1. Fe2Co5SiB2 in P4/mbm: r2SCAN meta-GGA magnetic moment at the Fe site 3.21 μ_B, magnetic moment at the B site -0.08 μ_B
2. Ce2CdZnAs2O2 in P-4m2: r2SCAN meta-GGA magnetic moment at the Ce site 0.93 μ_B
3. Ag8MnSe6 in Pmn21: r2SCAN meta-GGA magnetic moment at the Mn site 3.53 μ_B
4. RhPt2Au in P4mm: r2SCAN meta-GGA magnetic moment at the Rh site 1.11 μ_B, magnetic moment at the Au site 0.06 μ_B
5. NbFe2Ni8 in C2/m: r2SCAN meta-GGA magnetic moment at the Nb site -0.14 μ_B, magnetic moment at the Fe site 3.12 μ_B
6. NiPdVSe4 in Imma: r2SCAN meta-GGA magnetic moment at the Ni site 0.38 μ_B, magnetic moment at the Pd site -0.18 μ_B, magnetic moment at the V site 1.59 μ_B
7. K4LiPu3O8 in R-3m: r2SCAN meta-GGA magnetic moment at the Pu site 3.87 μ_B
8. Sr2NiF6 in P42/mnm: r2SCAN+U magnetic moment at the Ni site 1.77 μ_B
9. Cs4US4 in I-42m: r2SCAN+rVV10 magnetic moment at the U site 1.73 μ_B, magnetic moment at the S site -0.03 μ_B
10. CoTi3S6 in P6322: r2SCAN meta-GGA magnetic moment at the Co site 2.05 μ_B, magnetic moment at the S site 0.05 μ_B
11. AgNi2S4 in Fd-3m: r2SCAN meta-GGA magnetic moment at the Ni site 0.51 μ_B
12. C8H6EuNO8 in P-1: r2SCAN+rVV10 magnetic moment at the Eu site 5.97 μ_B
13. ScFeCo2 in R-3m: r2SCAN meta-GGA magnetic moment at the Co site 1.68 μ_B
14. LiScPuCl6 in P-31c: r2SCAN+rVV10 magnetic moment at the Sc site 0.21 μ_B, magnetic moment at the Pu site 5.29 μ_B
15. Sr8AuGa2 in Cm: r2SCAN meta-GGA magnetic moment at the Au site -0.03 μ_B, magnetic moment at the Ga site -0.07 μ_B
16. Li2NiCr3O8 in R-3m: r2SCAN+U magnetic moment at the Ni site 1.49 μ_B, magnetic moment at the Cr site 1.88 μ_B
17. RbEuIrH6 in F-43m: r2SCAN meta-GGA magnetic moment at the Eu site 6.86 μ_B
18. Ca2Ni3Pt in R-3m: r2SCAN meta-GGA magnetic moment at the Ni site 0.29 μ_B, magnetic moment at the Pt site 0.06 μ_B
19. Ba2FeOsO6 in R-3m: r2SCAN+U magnetic moment at the Fe site 3.84 μ_B
20. ThHfCo2H6 in R-3m: r2SCAN meta-GGA magnetic moment at the Hf site -0.05 μ_B, magnetic moment at the Co site 1.06 μ_B
21. CaLaPuN3 in P21/m: r2SCAN meta-GGA magnetic moment at the Pu site 3.74 μ_B
22. Pt3GaO8 in R-3m: r2SCAN+rVV10 magnetic moment at the Pt site 0.11 μ_B
23. Mn3Co in P4/mmm: r2SCAN meta-GGA magnetic moment at the Co site 1.74 μ_B
24. Co2Al in Cmmm: r2SCAN meta-GGA magnetic moment at the Al site -0.06 μ_B